Crystal; Symmetry; Functional; Remark; Atomic volume [Å3/atom]
PtSSe3Sn; No. 8; PET-OMAD-S+D3(BJ) (machine-learned potential); doubtful: it relaxed to a cell whose proportions differ from the given one's by over 8%; 21
Au2HgSeSiTe3; No. 1; PET-OMAD-S (machine-learned potential); -; 29